Computed values

compound	space group	method	remark	density of states within about 0.4 eV of the Fermi level [states/eV per atom]
hexagonal Be-Cr compound Be2Cr	P63/mmc, hexagonal	DFT (PBE)	doubtful	0.374